Calculated properties

Y/Ta co-substituted Pca2₁ Hf0.5Zr0.5O2 (Y on 6.25% of cation sites, Ta on 6.25% of cation sites), (001) film, +2% biaxial strain, Hf14Zr14Y2Ta2O64 SQS cell, homogeneous polarization switching via Pbcm with O crossing the cation planes by PBEsol (remark: not checked against measurements) → ferroelectric switching barrier 154.6 meV per formula unit, relative energy of the reversed state (initial state = 0, dopants not redistributed) 0.2 meV per formula unit, Ps along c (ΔP/2) 70.4 μC/cm²
Si–Si bond oxidation in Si(SiH3)(OH)2-SiH3 (Si cluster model) by aqueous HO2⁻, 4 extra explicit H2O, [etchant] = 1 M, multistep oxidation pathway by ωB97M-V/C-PCM//B3LYP-D4 (remark: this method missed its lab check; the change with temperature is unreliable) → log10 of the Eyring rate constant per bond (s⁻¹) at 80 °C and 1 M etchant 8.5
reaction Ti(CH3)2Cp2(g) + Si2H6(g) → TiSi2(s) + 2 CpH(g) + 1/2 C2H4(g) + 2 H2(g) + CH4(g) by CCSD(T) with measured sublimation enthalpies and rev-vdW-DF2's formation energy of the solid → enthalpy change of the reaction at 298 K -0.56 eV
bare AlN(10-10), C atom (bonded to 2 H, N and C; C-N 1.45 Å, C-C 1.53 Å; one of 3 alike) of intact adsorbed Hf(NEtMe)4, coverage 0.59 per nm² by r²SCAN on r²SCAN+rVV10 geometries (remark: partly dissociated, with a bond stretched by over 18%; at best metastable, as a reacted form is lower) → net Bader charge of the carbon atom in the ground state 0.46 e, Bader charge on core-ionised C, counting the hole's positive charge -0.71 e, gain in QTAIM electron population of the adsorbate due to the core hole (exaggerates the charge transfer) 0.20, initial-state ΔBE(C 1s) range across like atoms (max − min) 0.18 eV